DFT results

Task: estimate the r2SCAN result for Cd1 Pb4 Se5 (R-3m).
Answer: hole mass (harmonic mean over directions) 0.224 m_e

Q: What does optPBE-vdW give for Al1 P1 Se1 Zn1 (R3m) (remark: without LO-TO splitting)?
A: The highest zone-center phonon is 418 cm⁻¹.